Computed values

| crystal | case | functional | remark | initial-state O 1s core-level shift (CLS) from the mean O binding energy in the defect-free film [eV] | initial-state contribution to the O 1s binding energy shift, referenced to the same atom with no defect present [eV] |
|---|---|---|---|---|---|
| amorphous InGaZnO$_{4}$ generated with a cooling rate of 270 K/ps | O atom (bonded to 2 In and 1 Zn; 3.36 Å from the defect) at interstitial H (charge -1; as a hydroxyl; nearest metals Ga at 2.5 Å, In at 2.7 Å, Zn at 3.0 Å, In at 3.4 Å and In at 3.5 Å) | r2SCAN | not checked against measurements; a learned potential made the glass; it may ionize in a larger cell; metals trap two of the electrons, and in HSE06 such forms are almost never as stable as charge +1; without the cell's charged background, about 0.2 eV higher per unit of positive charge; with the core hole its sign may differ | 0.05 | 0.24 |